Computed values

crystal	space group	case	functional	result
Cu	Fm-3m	free-standing 0.75 nm diameter [100] nanowire, 14 atoms per repeat	r2SCAN meta-GGA	proportion of bulk bonds up to 3.03 Å long missing from the unrelaxed as-cut structure 33 %; fraction of undercoordinated atoms in the ideal bulk-cut structure 86 %
NiSi2	Fm-3m	free-standing 1.02 nm diameter [110] nanowire, 24 atoms per repeat, as Ni8Si16	r2SCAN meta-GGA	proportion of bulk bonds up to 2.8 Å long missing from the unrelaxed as-cut structure 22 %; fraction of undercoordinated atoms in the ideal bulk-cut structure 71 %
PtAl	P213	free-standing 0.42 nm diameter [111] nanowire, 8 atoms per repeat, as Al4Pt4	r2SCAN meta-GGA	proportion of bulk bonds up to 3.12 Å long missing from the unrelaxed as-cut structure 63 %; fraction of undercoordinated atoms in the ideal bulk-cut structure 100 %
Co	P63/mmc	free-standing 0.46 nm diameter [2-1-10] nanowire, 4 atoms per repeat	GGA-PBEsol	proportion of bulk bonds up to 2.92 Å long missing from the unrelaxed as-cut structure 46 %; fraction of undercoordinated atoms in the ideal bulk-cut structure 100 %
AlRh	Pm-3m, cubic	freestanding nanowire (growth direction [100], diameter 0.82 nm), wire stoichiometry Al6Rh6, 12 atoms in the 1D unit cell	r2SCAN meta-GGA	proportion of bulk bonds up to 3.09 Å long missing from the unrelaxed as-cut structure 31 %; fraction of undercoordinated atoms in the ideal bulk-cut structure 83 %
VSi2	P6222	free-standing 0.65 nm diameter [2-1-10] nanowire, 12 atoms per repeat, as V4Si8	r2SCAN meta-GGA	proportion of bulk bonds up to 2.99 Å long missing from the unrelaxed as-cut structure 37 %; fraction of undercoordinated atoms in the ideal bulk-cut structure 92 %
CoSi	P213, cubic	freestanding nanowire (growth direction [110], diameter 0.55 nm), wire stoichiometry Co7Si7, 14 atoms in the 1D unit cell	r2SCAN meta-GGA	proportion of bulk bonds up to 2.75 Å long missing from the unrelaxed as-cut structure 43 %; fraction of undercoordinated atoms in the ideal bulk-cut structure 100 %
Au	Fm-3m, cubic	freestanding nanowire (growth direction [110], diameter 0.73 nm), 7 atoms/cell	r2SCAN meta-GGA	proportion of bulk bonds up to 3.5 Å long missing from the unrelaxed as-cut structure 36 %; fraction of undercoordinated atoms in the ideal bulk-cut structure 86 %
AlIr	Pm-3m, cubic	freestanding nanowire (growth direction [110], diameter 1.84 nm), wire stoichiometry Al42Ir42, 84 atoms in the 1D unit cell	r2SCAN meta-GGA	proportion of bulk bonds up to 3.11 Å long missing from the unrelaxed as-cut structure 15 %; fraction of undercoordinated atoms in the ideal bulk-cut structure 48 %
Al	Fm-3m	free-standing 0.95 nm diameter [111] nanowire, 31 atoms per repeat	r2SCAN meta-GGA	proportion of bulk bonds up to 3.38 Å long missing from the unrelaxed as-cut structure 29 %; fraction of undercoordinated atoms in the ideal bulk-cut structure 77 %
TaP	I41md	free-standing 0.78 nm diameter [100] nanowire, 10 atoms per repeat, as Ta5P5	r2SCAN meta-GGA	proportion of bulk bonds up to 3.03 Å long missing from the unrelaxed as-cut structure 27 %; fraction of undercoordinated atoms in the ideal bulk-cut structure 80 %
RhSi	P213	free-standing 0.75 nm diameter [111] nanowire, 28 atoms per repeat, as Rh14Si14	r2SCAN meta-GGA	proportion of bulk bonds up to 2.98 Å long missing from the unrelaxed as-cut structure 36 %; fraction of undercoordinated atoms in the ideal bulk-cut structure 93 %
Nb	Im-3m, cubic	freestanding nanowire (growth direction [100], diameter 0.65 nm), 6 atoms/cell	r2SCAN meta-GGA	proportion of bulk bonds up to 3.45 Å long missing from the unrelaxed as-cut structure 43 %; fraction of undercoordinated atoms in the ideal bulk-cut structure 100 %
CoSi2	Fm-3m	free-standing 0.85 nm diameter [100] nanowire, 24 atoms per repeat, as Co8Si16	r2SCAN meta-GGA	proportion of bulk bonds up to 2.76 Å long missing from the unrelaxed as-cut structure 27 %; fraction of undercoordinated atoms in the ideal bulk-cut structure 75 %
Ag	Fm-3m	free-standing 0.98 nm diameter [111] nanowire, 31 atoms per repeat	r2SCAN meta-GGA	proportion of bulk bonds up to 3.48 Å long missing from the unrelaxed as-cut structure 29 %; fraction of undercoordinated atoms in the ideal bulk-cut structure 77 %
TiN	Fm-3m	free-standing 0.57 nm diameter [110] nanowire, 8 atoms per repeat, as Ti4N4	r2SCAN meta-GGA	proportion of bulk bonds up to 2.54 Å long missing from the unrelaxed as-cut structure 33 %; fraction of undercoordinated atoms in the ideal bulk-cut structure 100 %